First-principles data

According to LDA, the (100) Zn5S4Se surface (Imm2) (film thickness 7.7 Å) has an ionization potential of 6.01 eV.
At the GGA-PBEsol level, the (100) surface of HfGeO4 (Cmmm) (9.7 Å film) shows an ionization potential of 7.68 eV.
Experiment gives BaTe (cubic, Fm-3m) an ionisation energy of 4.8 eV (298 K, photoelectric threshold). According to GGA-PBEsol, the (110) surface of rock-salt BaTe (Fm-3m) (9.8 Å film) has an ionization potential of 4.05 eV.
According to LDA, the (010) tantala surface (Cmmm) (film thickness 19.4 Å) has an ionization potential of 5.91 eV.
At the HSE level, a sheet of CrBr3 (R-3) (1 layer) shows an ionization potential of 7.46 eV.
According to PBE+D3(BJ), a sheet of Ga2SeS (P3m1) (2 layers) has an ionization potential of 5.57 eV.
At the r²SCAN level, a (11-20)-oriented film of KO3Br (ca. 12 Å thick) shows an ionization potential of 6.76 eV.
According to revPBE, the (001) Cd2As3I surface (C2/c) (film thickness 7.8 Å) has an ionization potential of 4.62 eV.
According to LDA, the (10-10) calcium nitride hydride surface (P-3m1) (film thickness 9.0 Å) has an ionization potential of 2.83 eV.
At the PBE0@PBE level, the (010) Ga2AlP3 surface (Imm2) (film thickness 17.5 Å) shows an ionization potential of 6.28 eV.
In the lab, SiO2 (amorphous) shows an ionisation energy of 9.4 eV. At the revPBE+D3(BJ) level, the (0001) α-quartz silicon dioxide surface (film thickness 9.1 Å) shows an ionization potential of 8.24 eV.
At the LDA level, a 2D sheet of InTeI shows an ionization potential of 6.33 eV.
According to rev-vdW-DF2, the (11-20) PbCdSSe surface (R3m) (film thickness 10.6 Å) has an ionization potential of 5.40 eV.
At the LDA level, a 2D sheet of Na2H6SnO6 (R-3) (1L) shows an ionization potential of 6.20 eV.
According to PBE+D3(BJ), the (100) orthorhombic zinc silicon nitride surface (film thickness 7.9 Å) has an ionization potential of 5.38 eV.
According to HSEsol, the (11-20) MgZnO2 surface (R-3m) (film thickness 7.5 Å) has an ionization potential of 5.80 eV.
At the GGA-PBEsol level, the (100) scandium niobate surface (Pmn2_1) (film thickness 8.5 Å) shows an ionization potential of 5.83 eV.
Measurements on AlN (P63mc) find an ionisation energy of 9.5 eV (air-exposed epitaxial film, unchanged after sputter and anneal, synchrotron ARUPS). According to GGA-PBE, the (0001) layered hexagonal aluminum nitride surface (P6_3/mmc) (film thickness 12.6 Å) has an ionization potential of 5.27 eV.
According to HSE, the (11-20) Sn2SSe surface (R-3m) (film thickness 8.3 Å) has an ionization potential of 4.85 eV.
At the HSE03 level, a 2D sheet of scandium(III) chloride shows an ionization potential of 9.00 eV.
At the GGA-PBEsol level, the (010) surface of InGaAlAs3 (Imm2) (8.3 Å film) shows an ionization potential of 5.05 eV.
At the GGA-PBE level, the (010) HZO surface (P2_1/m) (film thickness 7.2 Å) shows an ionization potential of 5.78 eV.
At the GGA-PBEsol level, the (11-20) SnSi5 surface (P3m1) (H-terminated 8.0 Å slab) shows an ionization potential of 4.66 eV.
According to SCAN, the (010) In3GaN4 surface (Cm) (film thickness 3.4 Å) has an ionization potential of 5.57 eV.
According to HSE, the (010) SnGeTe2 surface (Cm) (film thickness 4.3 Å) has an ionization potential of 4.60 eV.
According to r2SCAN+D3(BJ)-ATM, the (010) NbVO5 surface (Cm) (film thickness 3.7 Å) has an ionization potential of 7.15 eV.
At the HSE06@PBE level, the (11-20) GaAl2PAs2 surface (P3m1) (film thickness 4.0 Å) shows an ionization potential of 6.02 eV.
According to HSE06+D3(BJ), the (010) surface of In3PSb2 (Imm2) (20.1 Å film) has an ionization potential of 4.92 eV.
At the GGA-PBE level, the (001) magnesium acetylide surface (I4/mmm) (film thickness 16.9 Å) shows an ionization potential of 6.85 eV.
According to GGA-PBEsol, the (001) face of hydrophilite (calcium chloride) (film thickness 8.2 Å) has an ionization potential of 7.16 eV.
At the PBE+D3(BJ) level, the (11-20) surface of RbO3Cl (R3m) (12.1 Å film) shows an ionization potential of 6.34 eV.
According to GGA-PBE, the (11-20) surface of GaAl4As5 (R3m) (4.1 Å film) has an ionization potential of 5.54 eV.